Computed values

LDA predicts that a (001)-oriented surface of monoclinic Ti6CoCu5 in C2/m (18.9 Å film) (remark: doubtful) has a vacuum work function of 3.75 eV.

BEEF-vdW predicts that a (100)-oriented surface of tetragonal YPd5Al2 in I4/mmm (6.1 Å film) has a vacuum work function of 4.33 eV.

GGA-PBEsol gives a (10-11)-oriented surface of hexagonal NiSn in P6/mmm (8.3 Å film) a vacuum work function of 4.64 eV.

BLYP gives the V(F)[0] defect (site 2 of 2) in a sheet of ReOF2 (32-atom cell) (remark: doubtful) a vacuum work function of 6.54 eV.

r²SCAN predicts that the (11-20) surface of WMoSi2C4 in P3m1 (6.2 Å film) has a vacuum work function of 4.72 eV.

r²SCAN predicts that a (10-10)-oriented surface of rhombohedral In6Sn in R-3 (8.1 Å film) (remark: doubtful) has a vacuum work function of 3.97 eV.

GGA-PBEsol predicts that a (100)-oriented surface of orthorhombic Ca2LaIr in Pnma (11.3 Å film) has a vacuum work function of 2.94 eV.

r²SCAN gives a (100)-oriented surface of tetragonal CaScTiPt2 in I-4m2 (8.7 Å film) a vacuum work function of 3.40 eV.

mTASK gives a (001)-oriented surface of orthorhombic NbNi3 in Pmmn (9.0 Å film) (remark: doubtful: the run may have ended in a false, metastable or unconverged electronic or spin state) a vacuum work function of 3.59 eV.

r²SCAN gives a (110)-oriented surface of tetragonal TiNi4Al5 in P4/mmm (4.0 Å film) a vacuum work function of 4.62 eV.

GGA-PBEsol predicts that a (0001)-oriented surface of hexagonal PtCu3 in P6_3/mmc (4.2 Å film) has a vacuum work function of 5.19 eV.

HSEsol predicts that a (100)-oriented surface of tetragonal MgMnSi in P4/nmm (3.8 Å film) (remark: doubtful) has a vacuum work function of 4.03 eV.